DFT results

| compound | symmetry | theory | result |
|---|---|---|---|
| orthorhombic Sr5Bi2Te2 | Cmcm | r2SCAN+rVV10 | magnetization M 0.00 μB per atom |
| orthorhombic Rh2In3Te | Fmm2 | r2SCAN meta-GGA | formation energy per atom -0.36 eV/atom |